Computed values

formula  case  theory  remark  energy gained by binding 2 separate interstitial H atoms from 5.3 Å into a-In3GaZn2O8 (positive if bound), EF at the top of the a-In3GaZn2O8 valence band [eV]  Eb (positive = bound) vs. 2 isolated interstitial H atoms 5.3 Å into a-In3GaZn2O8, EF at midgap of a-In3GaZn2O8 [eV]  dissociation energy into 2 separate interstitial H atoms 5.3 Å into amorphous In3GaZn2O8 (positive if bound), Fermi level at the conduction band minimum of amorphous In3GaZn2O8 [eV]
O vacancy with 2 added H atoms near the amorphous Al2O3/amorphous In3GaZn2O8 interface  0.4 Å into the amorphous In3GaZn2O8 from interface 1  hybrid DFT (HSE06)  one site in one model; a lower structure may be missing; the passivant doesn't stay bonded at the defect; not checked against measurements  -1.73  -1.73  -1.73